First-principles data

| formula | space group | case | method | result |
|---|---|---|---|---|
| La3Ni2Ge2 | Pbcm | (100) slab, nonmagnetic calculation | PBEsol | workfunction 2.90 eV |
| A15 V3Ir | Pm-3n | (100) surface | r²SCAN | surface energy γ 3.17 J/m2 |
| BaZnOS | Cmcm | gap: HSE06, wavelength: 589, thickness: 500 | an independent-particle absorption spectrum (r2SCAN, shifted to HSE06's gap) | calculated energy of the absorption threshold above the fundamental gap 0.63 eV; index of refraction at 589 nm 2.21; double refraction for 589 nm light 0.176 |
| C2H6SeSCl2 | P21 | - | r2SCAN+rVV10 | formation energy -0.27 eV/atom |